{"compound": "rhombohedral LuGa2AlO6", "space_group": "R-3", "method": "PBEsol", "bulk modulus [GPa]": 176}